DFT results

wurtzite Al0.67Sc0.33N with Ti on 6.25% of the cation sites and compensating vacancies on 2.08% of the cation sites, stress-free, one quasi-random Al28Sc16Ti3N48 cell, uniform polarization reversal through the layered hexagonal structure / r2SCAN+rVV10 (remark: not checked against measurements) / ΔEsw (switching barrier) 42.7 meV per formula unit / ΔE between final and initial polarization states, E_final − E_initial, with dopants kept on their original sites 10.1 meV per formula unit / half of the polarisation reversal 2P_s along the c-axis 90.4 μC cm⁻²
single-silanol-terminated (101) surface of α-cristobalite SiO₂ with a hydroxyl density of 4.9 nm⁻², etch step (*O)3SiF + H2O(g) + H2O(g) → (*O)2SiF(OH) + *OH + H2O(g) (H2O breaking the Si-O back bond, with a second H2O as the proton's relay), 1.63 nm² surface cell / HSE06-D3(BJ)//r2SCAN+rVV10 (remark: not checked against measurements; a better way to the gas may need less) / desorption energy of the gas-phase product 0.41 eV
monoclinic Ga₂O₃, Be replacing Ga paired with C replacing O (BeGa–CO), charge +3, at a 6-fold site of Ga and a 4-fold site of O, C1 but nearly Cs symmetry, local vibrational mode: the highest of 3, an asymmetric O-C-O stretch / r2SCAN (remark: its lab check passed, but had no case like this) / harmonic vibrational frequency 1355 cm-1 / harmonic frequency with ¹³C substituted for ¹²C at the defect C atom 1319 cm-1
parallel bilayer of PtSe2 on GaSe midway between AbbA BcA and AbbA CaB stacking, sites labeled bottom to top, uppercase for anions and lowercase for cations, strained to the same lattice parameter / HSE06-D3(BJ) on r2SCAN+rVV10 geometries (remark: not checked against measurements; sensitive to the layer spacing, which this method didn't relax) / ΔE_stack (reference: AbbA BcA) 29.18 meV per unit cell
low-density a-InGaZnO₄ (ρ = 5.24 g/cm³), Zn atom (bonded to 4 O; 2.70 Å from the defect) (the lower in coupling of 2 such) at interstitial H (charge +1; as a hydroxyl; nearest metals Zn at 2.7 Å, Zn at 2.7 Å, Zn at 2.7 Å, Zn at 3.5 Å and In at 3.8 Å) / r2SCAN (remark: such values missed their lab check; a learned potential made the glass) / zinc-67 quadrupolar coupling C_Q -23.0 MHz / asymmetry ηQ of the quadrupole coupling tensor 0.89
wurtzite AlN, Hf replacing Al (HfAl), +1 charge state, 1 × 10²⁰ defects per cm³, excluding scattering by free carriers, isotropic average / PBEsol (partly with r2SCAN force constants) + T-matrix and Boltzmann transport (remark: the same calculation in r2SCAN missed its lab check on dopants that give free carriers; the defect's scattering is probably a little low) / LTC at 300 K with the defect modelled solely by changes in interatomic force constants 211 W m-1 K-1
H loss from CH₃C(CH)CH₂* to give CH₃C(CH)CH* and H* on the N-terminated (101̄1) facet of epsilon-TaN / harmonic transition-state theory on rev-vdW-DF2 (remark: this method missed its lab check on barriers) / log₁₀ of the forward rate constant kf (s⁻¹) at 200 °C 7.8 / log₁₀ of the forward rate constant kf (s⁻¹) at 300 °C 8.8 / log₁₀ of the forward rate constant kf (s⁻¹) at 400 °C 9.5 / common logarithm of the rate constant of the back reaction in s⁻¹ per site, at 300 °C and unit coverages 2.5
anatase TiO₂ supercell of 16 formula units with 1 Ti replaced by Ga and 1 Li added interstitially, lowest-energy config. found, stress = 0, SG C2, ideal anatase axes, a ≤ b, single domain, const. strain, T = 0 K / r2SCAN+rVV10 with PBEsol's Born charges and ε∞ (remark: this method missed its lab check) / differential permittivity along b averaged over fields from −1 to +1 MV/cm 58.1 / induced polarization along b at 1 MV/cm (stiffer sense) 5.03 μC cm⁻² / energy storage density at 1 MV/cm along b, in the stiffer direction 2.50 J/cm³ / change in polarization on applying 1 MV/cm along the softer of the ±b directions 5.07 μC cm⁻² / volumetric capacitive energy density at 1 MV cm⁻¹ along b, for the field sign giving the larger induced polarization 2.53 J/cm³
heavily Ta-doped In₂O₃ (Ia-3) with 3.12% substitution on the In sublattice (9.5×10²⁰ cm⁻³), periodic array of neutral dopants, site beside 6 O, at the undoped r2SCAN lattice, site symmetry 2 / r2SCAN (remark: the same calculation in HSE06 missed its lab check; another form is close in energy, and other methods may prefer it) / SOC-induced change in the optical effective mass (undoped host, rigid-band approximation, same electron concentration) 0.0 %
amorphous HfO2 with 6.7 OH per nm², reaction BuPO3H2 → PC4H10O3* + H* (BuPO3H2 = butylphosphonic acid), 1.19 nm² cell / ωB97M-V//r2SCAN+rVV10 (remark: not checked against measurements; one patch of a glass that a learned potential made) / energy of the adsorbed products relative to the separated reactants -2.45 eV
glassy In₂O₃, O atom (bonded to 4 In; 3.63 Å from the defect) at an O vacancy (charge +2; the missing O was bonded to 4 In; nearest metals In at 2.1 Å, In at 2.2 Å, In at 2.3 Å, In at 2.7 Å and In at 3.5 Å) / r2SCAN (remark: not checked against measurements; a learned potential made the glass; the structure isn't a minimum in HSE06; includes a lasting rearrangement of the glass; without the cell's charged background, about 0.2 eV higher per unit of positive charge; with the core hole its sign may differ) / O 1s binding energy shift in the initial-state approximation, relative to the O mean in the pristine film -0.10 eV / initial-state O 1s core-level binding energy shift relative to the same atom in the defect-free structure -0.11 eV
pristine (0001) face of beta-Si₃N₄, band of the C-H stretch of CH3 bonded to C (mixed with the C-H stretch of CH2 bonded to C and N; the 2nd highest in wavenumber of 3 such; one mode per cell) at the reacting site after the step Hf(NEtMe)4 → Hf(NEtMe)3* + NEtMe*, cell area 1.5 nm² / PBEsol (remark: the product may have lower forms) / mean length of the bonds involved in the stretch 1.115 Å